{"formula": "amorphous InGaZnO4 (a-InGaZnO4)", "case": "Ga atom (bonded to 4 O; 2.48 Å from the defect) at interstitial H (charge -1; as a hydroxyl; nearest metals Ga at 2.5 Å, Ga at 2.7 Å, In at 2.7 Å, Zn at 2.7 Å and Ga at 2.8 Å)", "xc": "HSE06 on r2SCAN geometries", "remark": "such values missed their lab check; a learned potential made the glass; it may ionize in a larger cell; metals trap two of the electrons, and in HSE06 such forms are almost never as stable as charge +1; includes a lasting rearrangement of the glass", "⁷¹Ga quadrupolar coupling constant C_Q [MHz]": 19.1}